First-principles data

Crystal  Case  Method  Remark  Result
the gas-phase dissociative electron attachment e⁻ + MoO2Cl(NH2) → MoOCl(NH2) + O⁻  -  PBE0-D3(BJ)//ωB97X-D3(BJ)  not checked against measurements; a ground state's spin is unsure  0 K thermochemical threshold energy 4.89 eV
HfCp2Me2 adsorbed on amorphous SiO2 with 2.1 OSiMe3 and 2.1 OH per nm²  intact molecule, surface coverage 0.69 nm^-2  r2SCAN+rVV10  one small patch, and a learned potential made the glass; the surface is metastable, as it has a lower form  surface deformation energy 0.14 eV; distortion energy of the adsorbate, E_dist,ads 0.01 eV; interaction energy between the deformed adsorbate and the deformed surface -0.98 eV; change in nonlocal dispersion energy on adsorption -0.60 eV
three-step thermal ALD of Ru (RuCp(CO)2CH3/CH₃CH₂I/H₂) on the Ru(0001) surface  doses: 10 Pa for 2 s then 100 Pa for 10 s then 100 Pa for 10 s, with 5 s purges  a mean-field microkinetic model on optB88-vdW//rev-vdW-DF2 (worse than guessing on published processes)  this model missed its lab check; the model has no sink for the precursor's carbon, so any that stays limits growth; self-limited growth, with solid C favoured  net Ru atom uptake per ALD cycle at 400 °C 0.38 atoms/nm²
vacuum-separated HfO₂ (111) slab containing 5 cation planes and constructed from the non-centrosymmetric orthorhombic structure (space group Pca2_1)  polar axis along c, under +1.5% biaxial strain, 1 OH⁻ adsorbed on the positive surface and 1 H⁺ on the negative surface per 46 Å² cell  r2SCAN+rVV10  not checked against measurements  layer-averaged bond length for cation layer 1 (layer 1 at the positive polar face) 2.129 Å; layer-averaged bond length for cation layer 2 (layer 1 at the positive polar face) 2.137 Å; layer-averaged bond length for cation layer 3 (layer 1 at the positive polar face) 2.140 Å; layer-averaged bond length for cation layer 4 (layer 1 at the positive polar face) 2.139 Å; layer-averaged bond length for cation layer 5 (layer 1 at the positive polar face) 2.117 Å